Computed values

formula  symmetry  system  functional  remark  result
Si(111)-(2×2) with adatoms and rest atoms and 7.8 HBr nm⁻² adsorbed on the initially clean surface  -  removal of one surface atom as SiBr3(g), 1.53 nm² surface cell  r2SCAN+rVV10  not checked against measurements; a rebuilt layer, which a real surface needn't reach; an upper bound  energy of removal at the most favourable site found, using surface ligands where any are needed 2.51 eV
chlorine-terminated Si0.5Ge0.5 (100) in the 2×1 reconstruction with singly capped dimer atoms  -  one impact of a neutral 5 eV H atom, perpendicular incidence, path 0.53 Å from Cl lying 2.0 Å above the top and 1.22 Å from Ge lying at the top itself, slab temperature 0 K  r2SCAN molecular dynamics  one trajectory, not a mean  largest depth attained by H along the inward normal from the uppermost host atom (negative above it) -2.77 angstrom; shortest distance reached between the projectile and any chlorine atom 0.98 angstrom; shortest distance reached between the projectile and any germanium atom 3.10 angstrom; largest recoil energy imparted to any one silicon atom of the target 0.01 eV; largest recoil energy imparted to any one germanium atom of the target 0.04 eV; largest recoil energy imparted to any one chlorine atom of the target 0.12 eV
aminated monoclinic HfO2(001) with 3.8 bridging NH2 and 3.8 bridging OH per nm²  -  recoil ejection of O from the surface, outward normal impulse on the oxygen atom, bound to the surface via 3 hafnium neighbors and recessed 2.63 Å from the highest atom, recoil energy 12.42 eV, one trajectory in a 1.06 nm² cell at 0 K  r2SCAN molecular dynamics  -  out-of-plane kinetic energy of the oxygen atom at 42.02 fs 2.47 eV; out-of-plane kinetic energy of the oxygen atom at 51.02 fs 1.92 eV; out-of-plane kinetic energy of the oxygen atom at 63.02 fs 1.52 eV; out-of-plane kinetic energy of the oxygen atom at 75.02 fs 1.34 eV
elementary step HCOOH* → HCOO* + H* on I-covered Mo(110) with 5.3 preadsorbed I atoms per nm²  -  surface cell area 1.12 nm²  rev-vdW-DF2  not checked against measurements  surface reaction energy ΔE, each adsorbate in its own cell -1.13 eV
clean Rh(111)  -  ordered monolayer of the carboxylic acid C12H24O3 (R-COOH → RCOO* + ½ H2, R = 11-hydroxyundecyl), grafting density 4.6 molecules/nm², 2 per simulation cell  r2SCAN+rVV10 on rev-vdW-DF2 geometries  not checked against measurements  grafting energy per molecule from the vapour onto the ungrafted surface (favourable when negative) -1.99 eV; substrate work function before coating 5.25 eV
diamond-cubic Ge  Fd-3m  Bi on Ge's site next to S on Ge's site, at the measured lattice, charge 0, spin 1/2, about Cs symmetry, nucleus: Ge with 4 Ge at 2.44 to 2.45 Å, 2.44 Å from the atom with the most spin, mean of 2 alike  DD-PBE0 on HSE06 geometries  this charge is never the stable one; sensitive to the k-mesh  N↑ − N↓ in the atom's Voronoi cell 0.060 electrons
a-InZnO (In:Zn = 1:2)  -  Zn atom (bonded to 4 O; 3.83 Å from the defect) at an O vacancy holding two H (charge 0; as two H on metals; the missing O was bonded to 1 In and 3 Zn; nearest metals Zn at 1.8 Å, In at 1.8 Å, Zn at 2.2 Å, Zn at 2.7 Å and In at 3.2 Å)  r²SCAN  such values missed their lab check; a learned potential made the glass  C_Q(⁶⁷Zn) -15.0 MHz; EFG tensor asymmetry 0.14
alpha-quartz germania  -  (N_O + H_i) complex, C1-symmetric defect with net charge +1  HSE06 at r2SCAN's lattice  -  H···O distance from the defect H atom to the nearest acceptor it points toward 2.114 angstrom; nitrogen–hydrogen bond distance in the defect center 1.034 angstrom
an extra N atom in amorphous Ta50Si20N30  -  mean over cells, at the most stable site  r²SCAN  a learned potential made the glass  minimum N–host separation 1.92 angstrom; N coordination number 4.3
EtOH adsorbed on zinc-blende ZnS(110), with one H2S for each top Zn, a third of them split into SH and H  -  not dissociated, surface concentration 0.82E14 cm-2  RPBE-D3//r2SCAN+rVV10  not checked against measurements  adsorbate binding energy E_b (more negative = stronger binding) -0.50 eV
initially bare ZrN(100), after replacing 2.4 N per nm² by 3 Cl each  -  0.84 nm² cell  r2SCAN+rVV10  from a provisional projection  baseline mean ICOHP per surviving Zr–N back bond, prior to modification, surface Zr that goes on to bond 2 added Cl -3.73 eV; mean ICOHP of remaining zirconium–nitrogen back bonds after the modification at surface Zr attached to 2 added Cl -3.52 eV
copper (Cu)  Fm-3m, no. 225  decohesion at a (111) layer of tin atoms substituting for copper, 1 Sn per 9 primitive in-plane unit cells (planar density 2.01 × 10¹⁴ cm⁻²), electrically neutral cell, fracture plane between layers initially 2.06 Å apart  r²SCAN  not checked against measurements  change in the work of rigid separation from the pure host value, per tin atom -1.12 eV; critical cleavage stress σ_c for rigid separation 20.0 GPa; relative shift of the maximum traction from the pure-crystal value -9.9 %
gaseous W(OMe)  -  name: methoxotungsten  binary-encounter-Bethe (BEB) theory on G0W0 levels//ωB97X-D3(BJ)  not checked against measurements; a ground state's spin is unsure  maximum of the total ionization cross section σ_ion(E) for electron collisions 12.1 Å²; peak position of the electron-impact ionization cross section 64 eV
hexagonal gallium(III) nitride  -  (Ca_Ga + F_i) complex, charge -1, C1 symmetry, local vibrational mode: the 4th highest of 9, mostly of atoms other than the defect's F, in a phonon gap  r²SCAN  its lab check passed, but had no case like this  isotopic shift in harmonic frequency on replacing ¹⁴N with ¹⁵N at a site 2.42 Å from the defect's F -12.1 cm⁻¹
indium substituting for hafnium near the interface of amorphous HfO2 on amorphous In3GaZn2O8  -  layer: amorphous HfO2, distance from interface 1: 5.7 Å, bonded atoms: 6 O  HISS  one site in one model; shallow levels aren't counted  equilibrium charge state for E_F = E_VBM of a-In3GaZn2O8 0.00 e; q(E_F = E_CBM), a-In3GaZn2O8 -1 e
MoF on the Si-terminated (110) surface of Mo3Si precovered with 5.9 F/nm²  -  surface cell area 1.35 nm²  rev-vdW-DF2  this method missed its lab check on clean surfaces; the layer rearranges into a higher form than its reference, and a lower one may exist  formation energy referenced to solid Mo and gas-phase HF and H2 0.30 eV; ΔΔE_ads vs. clean surface (positive = weaker binding) 0.77 eV